Calculated properties

At the r2SCAN+rVV10 level, the band of the in-plane vibration of H bonded to three Rh (the lower in wavenumber of 2 such; one mode per cell) at the reacting site before the step Me* + H* → CH4 (earlier: CH4 dissociates at a bond to H) on bare Rh(111) (1.0 nm² cell) (remark: not checked against measurements) shows an infrared band strength per cell for out-of-plane polarisation of 0.0 km/mol.
According to harmonic transition-state theory on optB88-vdW//rev-vdW-DF2, the reaction Ru(chd)(CO)3* → Ru(CO)3* + chd* on Al-terminated RuAl(100) precovered with 4.3 C2H5 per nm² (1.61 nm² cell, chd: 1,3-cyclohexadiene) (remark: the same calculation in rev-vdW-DF2 missed its lab check on clean surfaces' barriers; any barrier to entering the layer is left out; may be too fast, as any rise to the separated fragments isn't counted) has a base-10 logarithm of the reaction probability per incident gas molecule at 300 °C, if not blocked by the layer of -4.7.
At the transition-state theory on HSE06-D3(BJ)//r2SCAN+rVV10 with a CCSD(T) cluster correction level, the reaction O-H* + O-SiMe(OMe)2* → (O)2SiMe(OMe)* + MeOH (later ligand exchange; following O-H* + SiMe(OMe)3 → O-SiMe(OMe)2* + MeOH; the grafted Si is bonded to one O of the surface) on amorphous SiO$_2$ with 4.1 × 10¹⁴ OH groups/cm² (simulation cell of area 1.45 nm²) (remark: r2SCAN+rVV10 missed its lab check on barriers; one patch of a glass that a learned potential made) shows a log₁₀(k/s⁻¹) for barrier crossing at 100 °C of -5.7, a log₁₀(k/s⁻¹) for barrier crossing at 200 °C of -2.1, a log₁₀(k/s⁻¹) for barrier crossing at 300 °C of 0.3 and a log₁₀(k/s⁻¹) for barrier crossing at 400 °C of 1.9.
According to rev-vdW-DF2//r2SCAN+rVV10, the reaction SiHCl2* → SiHCl* + Cl* (decomposition of an adsorbed fragment; the group's Cl moves to a surface Ge atom that is bonded to its site, and its Si atom bonds to a surface Ge atom that is bonded to its site) at neighbouring atoms of two dimers in one row (Ge-SiHCl2 and Ge-H) on otherwise clean Ge(001)-2×1 (2.56 nm² cell) (remark: r2SCAN+rVV10 missed its lab check on barriers; a state with two lone dangling bonds may have a lower, spin-polarized form; the reference surface relaxed to a lower form) has a barrier height of 0.81 eV and a reverse activation energy of 0.28 eV.
At the r2SCAN molecular dynamics level, a recoiling B atom in BN in F-43m (bonded to 4 N, 184-atom cell at 0 K, kicked along [0.27 -0.77 1], 48° from pointing at a bonded neighbour, on a line that passes 0.6 Å from the B atom 2.5 Å ahead, one trajectory after a recoil of 117 eV) shows a PE at 23.05 fs, referenced to the perfect lattice of 75.62 eV, a PE at 34.4 fs, referenced to the perfect lattice of 83.57 eV, a PE at 51.1 fs, referenced to the perfect lattice of 68.53 eV, a PE at 76.34 fs, referenced to the perfect lattice of 61.29 eV, a PE at 114.18 fs, referenced to the perfect lattice of 51.70 eV and a PE at 172.81 fs, referenced to the perfect lattice of 44.11 eV.
At the HSE06 level, an O vacancy near the interface of Al2SiO5 on GaN(0001) (4.8 Å into the amorphous Al2SiO5 from interface 2, the N face, (000-1), of GaN against Al2SiO5, at a site bonded to 3 Al, Fermi level at the VBM of GaN, against O2 molecules) (remark: one site in one model; not converged with the cell's size; not checked against measurements) shows a ΔE$_f$, charge state 0 of 6.16 eV.
At the rev-vdW-DF2 level, SiHCl$_3$ on tetragonal WSi$_2$(112), Si-terminated, precovered with CH$_3$ (4.8 nm⁻²) (A = 1.24 nm²) shows a Bader charge on the adsorbate (net) of -0.01 e, an adsorption-induced work function shift Δφ of 0.20 eV and a highest adsorbate normal-mode frequency (harmonic approximation) of 2219 cm⁻¹.
At the r2SCAN on HSE06 geometries level, a defect pair of a substitutional La impurity at the Al site and a substitutional Zn impurity at the Al site in α-aluminium oxide in R$\bar{3}$c, #167 (charge 0, spin 1/2, about C1 symmetry, nucleus: O with 3 Al at 1.85 to 1.97 Å, with the most spin) (remark: in a test radical the isotropic part was over 25% off the all-electron value) shows a ¹⁷O isotropic hyperfine coupling constant of -86.2 MHz and an axial component of the ¹⁷O hyperfine tensor, (A∥ − A$_{iso}$)/2 of -81.8 MHz.
At the LDA level, antipolar orthorhombic HfO$_2$ (space group 61, Pbca) with La occupying 6.25% of cation sites and compensating vacancies on 1.56% of O sites, dopant layers filling adjacent cation planes in turn along the polar phase's b axis (relaxed lattice, Hf$_{30}$La$_2$O$_{63}$ simulation cell) (remark: not checked against measurements) shows a short lattice constant of the pseudocubic cell of 4.980 Å, an intermediate pseudo-cubic cell parameter of 5.041 Å and a long-axis lattice parameter of the pseudocubic cell of 5.203 Å.
At the rev-vdW-DF2 on r2SCAN+rVV10 geometries level, one Ne atom on free-standing monolayer 1H-WS2 with a vacancy of one W and three of its S neighbours (cut from the upper face) (remark: r2SCAN+rVV10 missed its lab check on the few such cases measured; the defect has reconstructed, with an atom moved to another site; partly strain, at r2SCAN+rVV10's lattice constant) shows an E$_{TS}$ − E$_{sheet}$ − E$_{gas}$ for permeation of 2.58 eV and a permeation barrier measured from the upper-side physisorbed state of 2.63 eV.
According to binary-encounter-Bethe (BEB) theory on G0W0 levels//ωB97X-D3(BJ), gaseous Te(NH2) (name: amidotellurium) (remark: this method missed its lab check) has a maximum total EI cross section of 8.70 Å².
According to r²SCAN, a Ga atom (bonded to 5 O; 3.61 Å from the defect) at interstitial H (charge -1; as a hydroxyl; nearest metals Ga at 2.5 Å, Ga at 2.6 Å, In at 2.8 Å, Ga at 2.8 Å and Ga at 3.6 Å) in amorphous In-Ga-Zn oxide (In:Ga:Zn = 1:4:1) (remark: such values missed their lab check; a learned potential made the glass; metals trap two of the electrons, and in HSE06 such forms are almost never as stable as charge +1) has a C_Q(⁷¹Ga) of 19.3 MHz and an EFG tensor asymmetry of 0.18.